At the r2SCAN meta-GGA level, Mn2AlZn [P4/mmm, tetragonal] shows a K0 of 91 GPa. According to PET-OMAD-S (machine-learned potential), Cs2ScI5 [P4/mmm, tetragonal] has a K0 of 9 GPa. At the PET-OMat-S (machine-learned potential) level, Zn5Ir6Al [Immm, orthorhombic] shows a K0 of 206 GPa. At the PET-OMat-S (machine-learned potential) level, Fe2AlSe2 [I4/mmm] shows a K0 of 44 GPa. According to HSE06 hybrid DFT, BaRu2SbP [I4mm, tetragonal] has a K0 of 78 GPa. At the PET-OMat-S (machine-learned potential) level, Co3PtNi2 [P2/m] shows a K0 of 174 GPa. According to r2SCAN+D3(BJ), ZrSO [Pnma] has a K0 of 115 GPa. At the MACE-MPA-0 (machine-learned potential) level, FeCo4Ga [C2/m] shows a K0 of 188 GPa. According to EAM (force field), Cu4Al3 [C2/m] has a K0 of 148 GPa. At the MACE-MPA-0 (machine-learned potential) level, FeAlO4 [P21/c, monoclinic] (remark: not the ground state) shows a K0 of 135 GPa. According to rVV10, C42F28 [P-1, triclinic] has a K0 of 13 GPa. At the EAM (force field) level, AgZrPd2 [P63/mmc, hexagonal] shows a K0 of 134 GPa.